First-principles data

[PET-MAD-S 1.6 (machine-learned potential)] In₃Zn₃Co₃Zr₂Hf in Imm2, under biaxial strain of +0.5% in the (001) plane: total energy per atom referenced to zero strain = 0.362 meV atom⁻¹, mean in-plane stress (negative in compression) = 0.726 GPa
[r2SCAN] GaInAs₂ in Cm, under biaxial strain of +1.5% in the (001) plane: total energy per atom referenced to zero strain = 3.958 meV atom⁻¹, mean in-plane stress (negative in compression) = 1.622 GPa
[PET-MAD-S 1.6 (machine-learned potential)] calcite-type GaBO₃ in R-3c, uniaxial ε_[0001] = +1.6%, ε_⊥ = 0: total energy per atom referenced to zero strain = 1.936 meV atom⁻¹, uniaxial stress (+ tensile, − compressive) = 4.426 GPa
[r²SCAN+rVV10] Al₂ZnSe₄ in P-42m, uniaxial strain ε = +1.5% along [110]: total energy per atom referenced to zero strain = 1.497 meV atom⁻¹, uniaxial stress (+ tensile, − compressive) = 1.344 GPa
[SevenNet-0+D3(BJ) (machine-learned potential)] BiIn₂SbS₂ in Cm, uniaxial strain ε = -2% along [010]: total energy per atom referenced to zero strain = 0.638 meV atom⁻¹, uniaxial stress (+ tensile, − compressive) = -0.395 GPa
[PET-MAD-S 1.6 (machine-learned potential)] rhombohedral perovskite AlBiO₃, [1-100], [11-20] shear strain component = +4.5%: total energy per atom referenced to zero strain = 6.997 meV atom⁻¹, shearing stress = 4.511 GPa
[PET-MAD-S 1.6 (machine-learned potential)] BeCd3S2Se2 in R3m, -0.5% biaxial strain in the (10-10) plane: total energy per atom referenced to zero strain = 0.303 meV atom⁻¹, mean in-plane stress (negative in compression) = -0.422 GPa
[r2SCAN] NH4At in Imm2, -1% biaxial strain in the (001) plane: total energy per atom referenced to zero strain = 0.218 meV atom⁻¹, mean in-plane stress (negative in compression) = -0.206 GPa
[PBEsol] Zn₂Cd₄SeS₃Te₂ in C2, under biaxial strain of -1.5% in the (001) plane: total energy per atom referenced to zero strain = 2.111 meV atom⁻¹, mean in-plane stress (negative in compression) = -0.875 GPa
[LDA] Mg₃Te₂S in Cc, under biaxial strain of -1.5% in the (001) plane: total energy per atom referenced to zero strain = 3.156 meV atom⁻¹, mean in-plane stress (negative in compression) = -1.185 GPa
[PBEsol] Li₅PS in P4/mmm, uniaxial ε_[001] = +1.6%, ε_⊥ = 0: total energy per atom referenced to zero strain = 0.789 meV atom⁻¹, uniaxial stress (+ tensile, − compressive) = 1.129 GPa
[HSE06] Hg2GeSiAs4 in I-4, -2% uniaxial strain along [001] (remark: doubtful: the run may have ended in a false, metastable or unconverged electronic or spin state): total energy per atom referenced to zero strain = 1.916 meV atom⁻¹, uniaxial stress (+ tensile, − compressive) = -1.074 GPa
[LDA] LiScC in F-43m, +1% uniaxial strain along [111]: total energy per atom referenced to zero strain = 0.468 meV atom⁻¹, uniaxial stress (+ tensile, − compressive) = 1.306 GPa
[LDA] chalcopyrite SnCdAs₂ in I-42d, uniaxial strain ε = +3% along [110]: total energy per atom referenced to zero strain = 5.366 meV atom⁻¹, uniaxial stress (+ tensile, − compressive) = 2.088 GPa
[PBEsol] ZnGaInO₄ in R3m, under biaxial strain of +1% in the (10-10) plane: total energy per atom referenced to zero strain = 1.383 meV atom⁻¹, mean in-plane stress (negative in compression) = 2.345 GPa
[r2SCAN] SnIn₂AgAu₂ in P-4m2, biaxially strained by -2.25% in the (001) plane, cell otherwise fixed (remark: doubtful): total energy per atom referenced to zero strain = 12.20 meV atom⁻¹